- Si substituting for Mo at the (114)[1-10] symmetric tilt grain boundary in C11b MoSi2, substituting on the most compressed Mo site, one antisite atom per 0.81 nm²: DFT (r2SCAN) (remark: not checked against measurements) segregation energy from substitutional solution in the MoSi2 bulk (negative when the solute is bound) -0.64 eV
- normal As–As bond plus one extra H atom near the interface of Al2O3 with As-terminated In0.5Ga0.5As(001), depth 1.2 Å in In0.5Ga0.5As from interface 2, between its lower As-terminated (001) face and Al2O3: HISS (remark: one site in one model; a lower state of another sort isn't counted; the passivant doesn't stay bonded at the defect; not checked against measurements) passivation reaction energy relative to H2 molecules, with the Fermi level at In0.5Ga0.5As midgap (negative if exothermic) -0.52 eV
- a-InGaZnO (In:Ga:Zn = 5:1:3), O atom (bonded to 2 In and 2 Zn; 2.87 Å from the defect) at interstitial H (charge +1; as a hydroxyl; nearest metals Zn at 2.4 Å, Ga at 2.4 Å, In at 2.4 Å, In at 2.5 Å and Zn at 2.6 Å): DFT (r2SCAN) (remark: not checked against measurements; a learned potential made the glass; without the cell's charged background, about 0.2 eV higher per unit of positive charge; with the core hole its sign may differ) initial-state ΔBE(O 1s) vs. the O mean in the defect-free film 0.19 eV, initial-state O 1s core-level binding energy shift relative to the same atom in the defect-free structure -0.03 eV
- Rh substituting for one W atom at a depth of 4.6 Å in W(100): RPBE on rescaled rev-vdW-DF2 geometries (remark: the same calculation in rev-vdW-DF2 missed its lab check on pure metals) E_f(Rh_W) with respect to solid Rh and W 0.70 eV
- Sb_Hf in a-Hf41Si11N48, site-averaged: PBEsol on r²SCAN geometries (remark: not checked against measurements; a learned potential made the glass) energy of substitution with Sb and Hf chemical potentials taken from the bulk elements 3.93 eV
- indium gallium oxide (amorphous, 1 In per 5 Ga), O atom (bonded to 3 Ga; 2.81 Å from the defect) at interstitial H (charge -1; as a hydroxyl; nearest metals Ga at 2.2 Å, Ga at 2.4 Å, In at 2.7 Å, In at 3.0 Å and Ga at 3.2 Å): DFT (r2SCAN) (remark: not checked against measurements; a learned potential made the glass; metals trap two of the electrons, and in HSE06 such forms are almost never as stable as charge +1; includes a lasting rearrangement of the glass; without the cell's charged background, about 0.2 eV higher per unit of positive charge; with the core hole its sign may differ) initial-state ΔBE(O 1s) vs. the O mean in the defect-free film 0.10 eV, initial-state O 1s core-level binding energy shift relative to the same atom in the defect-free structure 0.03 eV
- aluminum nitride, N(i)-Y(Al) pair, charge +2, spin 1/2, about C1 symmetry, nucleus: N with 4 Al at 1.86 to 1.89 Å, 2.69 Å from the atom with the most spin: DD-PBE0 on HSE06 geometries a_iso(¹⁴N) 7.97 MHz, ¹⁴N anisotropic hyperfine constant b (A∥ = a + 2b) 2.74 MHz, e²Qq/h (¹⁴N) 0.33 MHz, Voronoi spin population of the atom 0.049 electrons
- rs-Zn0.67Mg0.33O with 4.17% Al and 2.08% charge-compensating vacancies on the cation sites, fully relaxed, single Zn29Mg16Al2O48 SQS: DFT-LDA (remark: not checked against measurements) a-axis lattice parameter 4.185 Å
- Si–Ge scission in SiGe by F⁻(aq) with NH4⁺(aq) (cluster model: SiH2(GeH3)-GeH3), 3 more waters included explicitly, 1 mol dm⁻³ etchant with its components already associated, proceeds associatively: ωB97M-V/SMD//B3LYP-D4 (remark: this method missed its lab check) electronic energy change on forming the reactant complex from the isolated reactants -27.0 kJ mol⁻¹, electronic energy of the first transition state (Si-F bond formation) relative to the separated reactants 8.7 kJ mol⁻¹, electronic energy of the first intermediate (adduct) relative to the separated reactants -11.9 kJ mol⁻¹, electronic energy of the second intermediate (bond cleaved, new group on the central atom) relative to the separated reactants 12.7 kJ mol⁻¹, electronic energy of the third intermediate relative to the separated reactants, with the bond broken and a new group on the center 12.8 kJ mol⁻¹, ΔEel(TS4, H transfer) vs. separated reactants 38.4 kJ mol⁻¹
- amorphous In-Ga-Zn oxide (In:Ga:Zn = 5:1:6), O atom (bonded to 3 In and 2 Zn; to 3 In and 1 Zn without the defect; 2.42 Å from the defect) at an O vacancy with one H 2.7 Å away (charge -1; as H on metal; the missing O was bonded to 1 In and 3 Zn; the metals nearest to the vacant site are Zn at 1.6 Å, Zn at 1.8 Å, In at 2.0 Å, Zn at 2.2 Å and Zn at 3.1 Å): HSE06 on r²SCAN geometries (remark: such values missed their lab check; a learned potential made the glass; it may ionize in a larger cell; metals trap two of the electrons, and in HSE06 such forms are almost never as stable as charge +1) ¹⁷O quadrupolar coupling constant C_Q -1.69 MHz
- hydrolytic Ge–O scission in aqueous acid (H3O⁺) of the GeF3-OSiH3 cluster representing the oxide of SiGe, 1 M etchant, 3 more waters treated explicitly, associative channel: PBE0-D3(BJ)/SMD//B3LYP-D4 (remark: this method missed its lab check; in ωB97M-V/SMD it lies below a neighboring minimum, so is no barrier from that side) ΔG(TS4) vs. separated reactants (H transfer, 25 °C) 5.1 kJ mol⁻¹
- a-InGaZnO (In:Ga:Zn = 1:1:2), Ga atom (bonded to 4 O at 1.79 to 1.92 Å), non-defective cell, melt-quench realization 7: r²SCAN with semicore states (remark: such values missed their lab check; a learned potential made the glass) NQCC C_Q for Ga-71 29.2 MHz